- TiTaMo (space group Cm): r²SCAN lightness in the CIE L*a*b* color space 78, a* value 2, b* (CIELAB color) 1, CIE 1976 a,b chroma 3
- 2H-NbSe$_{2}$ (space group P6$_{3}$/mmc, hexagonal): r2SCAN+rVV10 lightness in the CIE L*a*b* color space 65, a* value -2, b* (CIELAB color) -5, CIE 1976 a,b chroma 6
- orthorhombic Ag$_{6}$AuZn (space group Amm2, orthorhombic): r²SCAN lightness in the CIE L*a*b* color space 96, a* value -2, b* (CIELAB color) 5, CIE 1976 a,b chroma 5
- Zr2IrAl3 (space group R-3m): r²SCAN lightness in the CIE L*a*b* color space 80, a* value 1, b* (CIELAB color) 8, CIE 1976 a,b chroma 8
- orthorhombic SrAu$_{4}$Ga (space group Cmcm, orthorhombic): r²SCAN lightness in the CIE L*a*b* color space 89, a* value -2, b* (CIELAB color) 6, CIE 1976 a,b chroma 6
- Nb3Mo7 (space group C2/m): r²SCAN lightness in the CIE L*a*b* color space 81, a* value -1, b* (CIELAB color) -1, CIE 1976 a,b chroma 1
- tetragonal La$_{2}$Ag$_{4}$ZnGa$_{3}$ (space group P-4m2, tetragonal): r²SCAN lightness in the CIE L*a*b* color space 81, a* value -3, b* (CIELAB color) 11, CIE 1976 a,b chroma 11
- trigonal HfPt$_{3}$Zn$_{2}$ (space group P-3m1, trigonal): r²SCAN lightness in the CIE L*a*b* color space 76, a* value 6, b* (CIELAB color) 14, CIE 1976 a,b chroma 15
- tetragonal CaMgIn$_{5}$ (space group P4/mmm, tetragonal): r²SCAN lightness in the CIE L*a*b* color space 91, a* value 1, b* (CIELAB color) 3, CIE 1976 a,b chroma 3
- tetragonal Zr$_{8}$Cu$_{3}$Ag (space group P4/mmm, tetragonal): r²SCAN lightness in the CIE L*a*b* color space 81, a* value -1, b* (CIELAB color) -5, CIE 1976 a,b chroma 5
- hexagonal Hf$_{6}$PdBi$_{2}$ (space group P-62m, hexagonal): r²SCAN lightness in the CIE L*a*b* color space 77, a* value 1, b* (CIELAB color) 3, CIE 1976 a,b chroma 3
- rhombohedral BaPdAgIn (space group R3m, rhombohedral): r²SCAN lightness in the CIE L*a*b* color space 77, a* value 2, b* (CIELAB color) 9, CIE 1976 a,b chroma 9
- tetragonal BaIn$_{2}$Sb (space group P4mm, tetragonal): r2SCAN+rVV10 lightness in the CIE L*a*b* color space 76, a* value -2, b* (CIELAB color) -5, CIE 1976 a,b chroma 5
- tetragonal Ba$_{2}$PtZn$_{3}$Ga$_{4}$ (space group P-4m2, tetragonal): r²SCAN lightness in the CIE L*a*b* color space 81, a* value 0.00, b* (CIELAB color) 6, CIE 1976 a,b chroma 6
- triclinic Ag$_{4}$Al$_{3}$ (space group P-1, triclinic): r²SCAN lightness in the CIE L*a*b* color space 88, a* value 0.00, b* (CIELAB color) 3, CIE 1976 a,b chroma 3
- rutile NbO2 (space group P42/mnm): r²SCAN lightness in the CIE L*a*b* color space 65, a* value 0.00, b* (CIELAB color) 4, CIE 1976 a,b chroma 4
- monoclinic Y$_{6}$NSe$_{3}$S$_{2}$ (space group C2/m, monoclinic): r²SCAN lightness in the CIE L*a*b* color space 73, a* value 4, b* (CIELAB color) 35, CIE 1976 a,b chroma 35
- Mg3Au2Zn7 (space group R-3m): r²SCAN lightness in the CIE L*a*b* color space 90, a* value -1, b* (CIELAB color) 0.00, CIE 1976 a,b chroma 1
- tetragonal Sc$_{5}$MgCu$_{4}$ (space group P4/mmm, tetragonal): r²SCAN lightness in the CIE L*a*b* color space 75, a* value -2, b* (CIELAB color) 18, CIE 1976 a,b chroma 18
- HfMn2Ge2 (space group I4/mmm): r²SCAN lightness in the CIE L*a*b* color space 76, a* value -1, b* (CIELAB color) 4, CIE 1976 a,b chroma 4
- Al (space group I4/mmm): r²SCAN lightness in the CIE L*a*b* color space 98, a* value 0.00, b* (CIELAB color) 0.00, CIE 1976 a,b chroma 0.00
- orthorhombic Mg$_{4}$InSn$_{3}$ (space group Pmmm, orthorhombic): r²SCAN lightness in the CIE L*a*b* color space 91, a* value -2, b* (CIELAB color) 3, CIE 1976 a,b chroma 3
- tetragonal Ca$_{2}$Pd$_{3}$Ga$_{4}$Sn (space group P-4m2, tetragonal): r²SCAN lightness in the CIE L*a*b* color space 80, a* value 6, b* (CIELAB color) 9, CIE 1976 a,b chroma 11
- Ti3ZnN (space group Pm-3m): r²SCAN lightness in the CIE L*a*b* color space 78, a* value 0.00, b* (CIELAB color) -3, CIE 1976 a,b chroma 3